Computed values

Calculations on tetragonal FeRh$_4$Al$_3$ [P4/mmm] with r2SCAN yield a ρλ figure of merit along the worst transport axis of 47.9 ×10⁻¹⁶ Ω m².